We ran transition-state theory on optB88-vdW//r2SCAN+rVV10 on the reaction O-H* + Ru(EtCp)(NC4H4) → O-Ru(EtCp)* + pyrrole (Ru(EtCp)(NC4H4) = (ethylcyclopentadienyl)(pyrrolyl)ruthenium) on amorphous SiO2 with 4.1 OH/nm² (1.45 nm² cell, gas at 10 Pa) (remark: r2SCAN+rVV10 missed its lab check on sticking probabilities; a lower path may exist; one patch of a glass that a learned potential made; the slab has a lower form) and found that its Arrhenius activation energy at 250 °C, relative to the adsorbed state is 0.96 eV, its decadic logarithm of the rate coefficient in s⁻¹ for reaction out of the adsorbed state at 250 °C is 3.3, its decadic logarithm of the reverse reaction rate constant, k in s⁻¹, at 250 °C is 9.3 and its log10 of the probability of reaction per gas-surface collision at 250 °C is -2.4.